At the r2SCAN level, orthorhombic Ba$_2$WO$_5$ (Pnma, #62) (at 300 K) shows a median mean free path of heat-carrying phonons of 4.8 nm, a median speed of heat-carrying phonons of 2.1 km/s and a median phonon lifetime (heat-carrying modes) of 3.0 ps.